DFT results

r2SCAN+rVV10 gives an I atom (in H2ISi; bonded to Si) of the adsorbed product of the step Si-H* + SiH2I2 → Si-SiH2I* + HI on Si(100)-(2×1), with one H on each dimer atom (coverage 0.85 per nm²) (remark: the product may have lower forms) a bond distance R(I–Si) of 2.46 Å and a perpendicular height above the outermost heavy atom of the adsorbate-free substrate of 2.7 Å.